{"formula": "HfZr2Pt3Sn3", "sg": "Amm2", "case": "on the lattice of HfZr2Pt3Zn3", "xc": "BEEF-vdW", "density of states within about 0.2 eV of the Fermi energy [states/eV per atom]": 0.714}
{"formula": "Zr2TaS5Se", "sg": "#156", "xc": "rVV10", "density of states within about 0.2 eV of the Fermi energy [states/eV per atom]": 0.436, "Hill shear modulus [GPa]": 21.45, "aggregate Young's modulus Y (VRH) [GPa]": 55.47, "second-order elastic constant C11 [GPa]": 142.9, "second-order elastic constant C12 [GPa]": 54.27, "second-order elastic constant C13 [GPa]": 11.10}
{"formula": "Co5Mo", "sg": "#65", "case": "on the lattice of MoPd5", "xc": "HSE06 hybrid DFT", "remark": "doubtful: the cell isn't fully relaxed", "density of states within about 0.2 eV of the Fermi energy [states/eV per atom]": 0.397, "degree of spin polarisation around EF [%]": -27.16, "largest local magnetic moment (spin contribution) [Bohr magnetons]": 2.345}
{"formula": "Au7Pd", "sg": "#225", "xc": "SG4", "density of states within about 0.2 eV of the Fermi energy [states/eV per atom]": 0.318}
{"formula": "CoNiGeSi", "sg": "Pmc21", "case": "on the lattice of PdNiGeSi", "xc": "r2SCAN meta-GGA", "density of states within about 0.2 eV of the Fermi energy [states/eV per atom]": 0.358}
{"formula": "InAlTe2", "sg": "R-3m", "xc": "DFT-LDA", "density of states within about 0.2 eV of the Fermi energy [states/eV per atom]": 0.353, "average vF [10⁵ m/s]": 7.402, "ħω_p (directional average) [eV]": 3.627, "basal-plane Drude plasma energy ħω_p [eV]": 3.400, "c-axis Drude plasma frequency [eV]": 4.043, "direction-averaged resistivity scaling figure of merit (ρ0λ) [10⁻¹⁶ Ω m²]": 30.16}
{"formula": "B2 AlIr", "sg": "#221", "case": "+1.5% biaxial strain in the (110) plane", "xc": "r2SCAN+rVV10", "density of states within about 0.2 eV of the Fermi energy [states/eV per atom]": 0.273, "strain energy Es [meV atom⁻¹]": 8.318, "direction-averaged in-plane stress σip (positive for tension) [GPa]": 6.418}
{"formula": "ZnCuTiMg", "sg": "#216", "case": "at 15 GPa", "xc": "HSE06 hybrid DFT", "density of states within about 0.2 eV of the Fermi energy [states/eV per atom]": 0.383, "average vF [10⁵ m/s]": 5.829}
{"formula": "PtAs", "sg": "#164", "xc": "rev-vdW-DF2", "density of states within about 0.2 eV of the Fermi energy [states/eV per atom]": 0.369, "average vF [10⁵ m/s]": 8.907}
{"formula": "Mg3Ir2", "sg": "#164", "xc": "r2SCAN meta-GGA", "density of states within about 0.2 eV of the Fermi energy [states/eV per atom]": 0.841}
{"formula": "Fe3Co4Ge2", "sg": "P-3m1", "xc": "r2SCAN meta-GGA", "density of states within about 0.2 eV of the Fermi energy [states/eV per atom]": 0.433, "degree of spin polarisation around EF [%]": -28.53, "Hill shear modulus [GPa]": 95.60, "aggregate Young's modulus Y (VRH) [GPa]": 245.4, "second-order elastic constant C11 [GPa]": 346.6, "second-order elastic constant C12 [GPa]": 126.7}
{"formula": "NbSr2O4", "sg": "#139", "case": "at 20 GPa", "xc": "r2SCAN+D3(BJ)", "density of states within about 0.2 eV of the Fermi energy [states/eV per atom]": 0.344}
{"formula": "Ru2MoW3", "sg": "#65", "case": "on the lattice of Nb3MoRu2", "xc": "revTPSS", "density of states within about 0.2 eV of the Fermi energy [states/eV per atom]": 0.967}
{"formula": "2H-TaSe2", "sg": "P63/mmc", "case": "+2.25% shear strain between [1-100] and [0001]", "xc": "r2SCAN+D3(BJ)-ATM", "density of states within about 0.2 eV of the Fermi energy [states/eV per atom]": 0.783, "strain energy Es [meV atom⁻¹]": 0.287, "τ [GPa]": 0.180}
{"formula": "AlSrF6", "sg": "#225", "case": "+2.4% biaxial strain in the (001) plane", "xc": "HSE06 hybrid DFT", "density of states within about 0.2 eV of the Fermi energy [states/eV per atom]": 1.569, "strain energy Es [meV atom⁻¹]": 7.473, "direction-averaged in-plane stress σip (positive for tension) [GPa]": 2.403}
{"formula": "α-Sn", "sg": "Fd-3m", "case": "-3% uniaxial strain along [110]", "xc": "r2SCAN meta-GGA", "density of states within about 0.2 eV of the Fermi energy [states/eV per atom]": 0.038, "strain energy Es [meV atom⁻¹]": 6.730, "axial stress under uniaxial loading (tensile positive) [GPa]": -1.963}